First-principles data

We ran GGA-PBEsol on the (110) surface of zinc-blende AlP (space group F-43m) (5.8 Å film) and found that its theoretical minimum direct band gap is 0.504 eV. Measurements on bulk AlP (zincblende, F-43m) find a smallest direct gap of 3.62 eV (298 K).

When a (100)-cut slab of LaZnSbO (ca. 8 Å thick, in the ordered crystal's own setting, outermost Sb sites occupied by Bi) is calculated with HSE, the theoretical minimum direct band gap is 0.874 eV.

When ordered InSe0.5S0.5 (space group R3m) is calculated with HSE06@PBE, the theoretical minimum direct band gap is 1.011 eV.

When the (11-20) face of CuPt-ordered InP0.5As0.5 (4.2 Å thick film) is calculated with HSE06@PBE, the theoretical minimum direct band gap is 2.332 eV.